Calculated properties

solid Al(C3H9As)Br3 (C3H9As has SMILES C[As](C)C), molecular crystal, space group P21/m, 2 formula units per primitive cell, hypothetical packing copied from the Ga analogue by PBE0-D4//rev-vdW-DF2 (remark: the same calculation in rev-vdW-DF2 missed its lab check on differences between like compounds) => static sublimation energy (no vibrations) 107.9 kJ/mol, sublimation enthalpy at 298 K 103.4 kJ/mol, D4 dispersion part of the static sublimation energy 89.9 kJ/mol
clean Mo(110) surface, MoOCl4 adsorbed on a full inhibitor layer of trimethoxy(propyl)silane (bound by Si(nPr)(OMe)3 → SiC5H13O2* + CH2O* + ½ H2; 2.0 per nm²), less one molecule per cell,, surface cell area 1.54 nm² by transition-state theory on rev-vdW-DF2//r²SCAN+rVV10 (remark: not checked against measurements; its electronic state is in doubt; with estimated vibrations) => Arrhenius activation energy of molecular desorption (400 °C) 6.06 eV, log10 of the rate constant of molecular desorption in s⁻¹ (250 °C) -40.9, log10 of the rate constant of molecular desorption in s⁻¹ (400 °C) -27.8, log10 of the rate constant of molecular desorption in s⁻¹ (550 °C) -19.6
the reaction 1/2 [Cu(Me-amd)]2(g) + [AlI3]2(g) + 5/2 H2(g) → CuAl2(s) + CH3CHNCH3(g) + HCN(g) + 6 HI(g), Me-amd: N,N'-dimethylacetamidinate by ωB97M-V with measured sublimation enthalpies and rev-vdW-DF2's formation energy of the solid (remark: this method missed its lab check) => reaction enthalpy at 298 K 7.26 eV
TiN(100) (clean surface), reaction [C4H9S]* + Ru(chd)(CO)3 → [C4H9S]Ru(chd)(CO)2* + CO (Ru(chd)(CO)3 = tricarbonyl(1,3-cyclohexadiene)ruthenium) at a full inhibitor layer of butanethiol (bound by BuSH → C4H9S* + ½ H2; 5.6 per nm²), at a gas pressure of 10 Pa, in a 1.78 nm² simulation cell by transition-state theory on optB88-vdW//r²SCAN+rVV10 (remark: not checked against measurements; from a constrained structure, not a true saddle; its electronic state is in doubt; the final products' energy is unknown; the reference layer relaxed to a lower form; with estimated vibrations) => log10 of the net rate per site in s⁻¹, ignoring competing reactions (150 °C) -64.8, log10 of the net rate per site in s⁻¹, ignoring competing reactions (250 °C) -53.0, log10 of the net rate per site in s⁻¹, ignoring competing reactions (350 °C) -44.9
non-crystalline In-Zn oxide of metal composition In:Zn = 5:1, O atom (bonded to 4 In; 3.48 Å from the defect) at an O vacancy (charge 0; the missing O was bonded to 4 In; nearest metals In at 1.8 Å, In at 2.0 Å, In at 2.8 Å, In at 2.8 Å and In at 3.7 Å) by HSE06 on r²SCAN geometries (remark: such values missed their lab check; a learned potential made the glass; the structure isn't a minimum in HSE06; it may ionize in a larger cell; includes a lasting rearrangement of the glass) => quadrupole coupling C_Q of ¹⁷O 2.97 MHz
clean W(110) surface, reaction [C5H14NSi]* + Mo(NMe2)4 → NMe2* + [C5H14NSi]Mo(NMe2)3* (Mo(NMe2)4 = tetrakis(dimethylamido)molybdenum) at a full inhibitor layer of (dimethylamino)trimethylsilane (bound by SiMe3(NMe2) → SiC5H14N* + ½ H2; 2.0 per nm²), surface cell area 1.48 nm² by rev-vdW-DF2//r²SCAN+rVV10 (remark: not checked against measurements) => transition-state energy (relative to the separated reactants) 2.24 eV, activation barrier (from the adsorbed state) 2.77 eV, reaction energy (from the separated reactants to the adsorbed products) 0.54 eV
pristine C54 TiSi2(001), Cl atom (bonded to Si, and to Ti of the surface; Cl-Si 2.45 Å, Cl-surface Ti 2.42 Å; one of 2 alike) of intact adsorbed Si2Cl6, adsorbate coverage of 0.64 per nm² by PBEsol ΔSCF on r²SCAN+rVV10 geometries (remark: its lab check passed, but had no case like this; the thin slab distorts; the surface is metastable, as it has a lower form; partly dissociated, with a bond stretched by over 18%; at best metastable, as a reacted form is lower; a bond of the surface opens) => core-level Cl 2p3/2 binding energy (from the Fermi level, calibrated to one measured line) 198.92 eV
vapor-phase conversion of HfCl4 and Zn(C2H5)2 into Hf(C2H5)Cl3 and Zn(C2H5)Cl by exchange of ligands by ωB97M-V//ωB97X-D3(BJ) => Eckart tunneling factor at the highest transition state (100 °C) 1, Eckart tunneling factor at the highest transition state (200 °C) 1, Eckart tunneling factor at the highest transition state (300 °C) 1, Eckart tunneling factor at the highest transition state (400 °C) 1
gaseous MoO2Cl2 by PBE0-D3(BJ) => Mo-O distance (centre to ligand) 1.660 Å, Mo-Cl distance (centre to ligand) 2.246 Å, intrinsic atomic orbital charge on the central Mo 1.57 e, Bader charge on the central Mo 2.49 e
amorphous oxide with a metal composition of In:Ga:Zn = 3:1:1, O atom (neighbours In at 2.14 Å (which has 5 O), In at 2.22 Å (5 O), In at 2.32 Å (4 O), In at 2.33 Å (6 O); 2.74 Å from the defect) at an O vacancy (charge +1; the missing O was bonded to 1 In and 3 Zn; nearest metals In at 2.1 Å, Zn at 2.2 Å, Zn at 2.5 Å, Zn at 2.7 Å and Zn at 3.3 Å) by LAK on r²SCAN geometries (remark: a learned potential made the glass; it may ionize in a larger cell; this form is never the stable one in HSE06) => net s spin on the atom (in its PAW sphere) 0.012 electrons, net p spin on the atom (in its PAW sphere) 0.046 electrons
bare Ru(0001), tetrakis(dimethylamido)hafnium adsorbed on a full inhibitor layer of hexafluoroacetylacetone (enol) (bound by Hhfac → C5HO2F6* + ½ H2; 2.5 per nm²), 1.57 nm² cell by rev-vdW-DF2//r²SCAN+rVV10 (remark: not checked against measurements) => molecular adsorption energy (negative if bound) -0.73 eV
RhO(EtCp) adsorbed on Rh(211) by RPBE//rev-vdW-DF2 (remark: the same calculation in rev-vdW-DF2 missed its lab check; a bond is so stretched that an adsorbate may be little more than its pieces) => formation energy (against Rh(s), CH4(g), H2O(g) and H2(g)) 7.63 eV